1. NpPt (space group Cmcm): DFT (LDA) DOS near E_F (about ±0.2 eV) 3.721 states/eV per atom, average electron speed at the Fermi level 1.048 10⁵ m/s, spin polarization near the Fermi level 83.28 %, largest local spin magnetic moment μ_spin 3.255 μB
2. Ge8SSe2Te5 (space group Pm), neutral Se-on-Te antisite (site 5 of 5), 32-atom cell: DFT-HSE06 computed largest eigenvalue gap in the neighborhood of the Fermi level 0.563 eV, computed E_gap (HOMO-LUMO) 0.563 eV